1. B3P2Sb (#44), at 6 gigapascals: DFT-PBEsol (remark: without LO-TO splitting) highest-frequency Γ mode without LO–TO splitting 830 cm^-1
2. Ba2Li3Al (#8), using the Ba2Zn3Al cell parameters: DFT-r2SCAN (remark: doubtful: the average over energy may be far from the value at the Fermi level itself, and can even change the other way) density of states within about 0.2 eV of the Fermi energy 0.561 states/eV per atom